DFT results

PBEsol run on HfMnIr2Co2Al2 [P-4m2] finished: density of electronic states g(E) within roughly 0.4 eV on either side of the Fermi level = 0.309 states/eV per atom, DOS spin polarization near EF = 43.62 %, highest spin moment of any atom = 3.087 μ_B
BLYP run on Ti5CrN6 [C2/m, no. 12] (remark: not the ground state) finished: theoretical energy gap = 0.0 eV